Simulation summary

According to LAK, AlB2-type B$_2$Zr has a D(E) averaged from about 0.4 eV below to about 0.4 eV above E$_F$ of 0.106 states/eV per atom.
At the MEAM (force field) level, Mn2Fe3 [Fmmm] (at 12 GPa) (remark: without LO-TO splitting) shows a highest phonon wavenumber at q = 0 (without LO–TO splitting) of 302 cm⁻¹.
According to r²SCAN+rVV10, PdNiGe [P4/nmm] (-0.5% uniaxial strain along [001]) has a V/N of 13.3 A^3/atom.
At the GAM level, HgNiPt$_4$ [P4/mmm, tetragonal] shows a V/N of 16.0 A^3/atom.
At the DFT (r2SCAN) level, HfLuN [P$\bar{6}$m2, hexagonal] (keeping the ScHfN lattice) shows a softest optical mode frequency at q = 0 (negative if unstable) of 58.20 cm⁻¹.
At the DFT (r2SCAN) level, wurtzite-kesterite Ag$_2$S$_4$SnZn shows an average Sn-site bond length (4 nearest neighbors) of 2.418 Å.
According to hybrid DFT (HSE06), F$_6$FeSn [R$\bar{3}$, rhombohedral] has a largest local magnetic moment (spin contribution) of 3.745 Bohr magnetons.
At the PET-MAD-S 1.6 (machine-learned potential) level, Pb$_3$S$_3$Se$_2$Sn$_2$ [R3m, rhombohedral] shows an enthalpy of formation of -0.58 eV per atom.
According to AM05, Ir$_3$Li$_3$Si$_2$SnTi$_3$ [Imm2, orthorhombic] has an enthalpy of formation of -0.79 eV per atom.
According to hybrid DFT (HSE06), AuCuLa$_2$ [P4/mmm, tetragonal] has a V/N of 26.1 A^3/atom.
At the DFT (r2SCAN) level, CoSn$_2$ [I4/mcm, tetragonal] (remark: without LO-TO splitting) shows a highest phonon wavenumber at q = 0 (without LO–TO splitting) of 226 cm⁻¹.
According to EAM (force field), Al$_5$CuTa$_2$ [P4/mmm, tetragonal] has a V/N of 16.1 A^3/atom.
According to N12, CHf$_2$Pb [P6$_3$/mmc, hexagonal] (-1.5% (0001) biaxial strain) has a D(E) averaged from about 0.2 eV below to about 0.2 eV above E$_F$ of 0.415 states/eV per atom, a strain energy of 6.793 meV/atom and an average in-plane stress (tensile positive) of -3.641 GPa.
At the hybrid DFT (HSE06) level, MgNa2SnSSe3 [Cm] shows a V/N of 29.0 A^3/atom.
At the DFT (r2SCAN) level, CoMnNiZn [F$\bar{4}$3m, cubic] shows a softest optical mode frequency at q = 0 (negative if unstable) of 211.7 cm⁻¹.
At the hybrid DFT (HSE06) level, BN$_4$PSi [R3, rhombohedral] (+1.5% (10$\bar{1}$0) biaxial strain) shows a calculated VBM–CBM gap of 5.51 eV.
According to PET-MAD-S 1.6 (machine-learned potential), As$_4$CaLaMg$_4$ [C2/m, monoclinic] has a V/N of 23.9 A^3/atom.
According to BLYP, MoPt4 [I4/m] has a V/N of 16.5 A^3/atom.
At the MACE-MPA-0 (machine-learned potential) level, Mn4Pt3Ni [P4/mmm] shows an elastic stiffness coefficient c$_{44}$ of 113.9 GPa, a Poisson's ratio (Hill) of 0.346, a longitudinal wave speed c$_L$ in a polycrystal of 4.608 km/s, a S-wave velocity of the polycrystalline material of 2.238 km/s and a Debye temperature (elastic) of 307.5 K.
At the r²SCAN+D3(BJ) level, HgO [P3$_2$21, trigonal] (uniaxially strained by +0.8% along [0001]) (remark: without LO-TO splitting) shows a highest phonon wavenumber at q = 0 (without LO–TO splitting) of 595 cm⁻¹.
At the hybrid DFT (HSE06) level, ordered Cd$_{0.5}$Zn$_{0.5}$S [P$\bar{4}$m2, tetragonal] (at 0.5 GPa) shows a calculated VBM–CBM gap of 2.59 eV.
According to hybrid DFT (HSE06), VMn2 [I4/mmm] has an elastic stiffness coefficient c$_{13}$ of 135.2 GPa, an elastic stiffness coefficient c$_{33}$ of 541.9 GPa, an elastic stiffness coefficient c$_{44}$ of 134.8 GPa, a Poisson's ratio (Hill) of 0.252, a longitudinal wave speed c$_L$ in a polycrystal of 7.662 km/s and a S-wave velocity of the polycrystalline material of 4.410 km/s.
At the hybrid DFT (HSE06) level, Al$_5$AsBi$_2$P$_2$ [I$\bar{4}$m2, tetragonal] shows a calculated VBM–CBM gap of 0.91 eV.
At the hybrid DFT (HSE06) level, F$_6$KRhSr [P312, trigonal] (+0.5% (11$\bar{2}$0) biaxial strain) shows a calculated direct gap E$_g$,dir of 4.537 eV.